First-principles data

3C-CSi, B incorporated on the Si sublattice next to Al incorporated on the Si sublattice, 3C polytype, charge -1, spin 1/2, about Cs symmetry, nucleus: C with 1 B at 1.69 Å, 2 Si at 1.89 Å and 1 Al at 2.12 Å, with the most spin; PBEsol on HSE06 geometries; ¹³C Fermi contact term a: 23.6 MHz; axial component b of the carbon-13 hyperfine tensor (A∥ = a + 2b): 27.0 MHz; Voronoi spin population of the atom: 0.284 electrons
cubic diamond (C), substitutional Mn atom, charge +1, spin 1, about C3v symmetry, nucleus: C with 3 C at 1.51 Å and 1 Mn at 1.77 Å, 1.77 Å from the atom with the most spin, mean of 4 alike; r2SCAN on HSE06 geometries (remark: in a test radical the isotropic part was over 25% off the all-electron value); ¹³C Fermi contact term a: -18.2 MHz; axial component b of the carbon-13 hyperfine tensor (A∥ = a + 2b): -1.04 MHz